crystal  space group  case  theory  mean outward shift of the defect site's first shell of neighbours [Å]  largest shift of a host atom [Å]
Si2CGe  P-4m2  neutral C-on-Ge antisite, 32-atom cell  DFT (PBEsol)  -0.352  0.355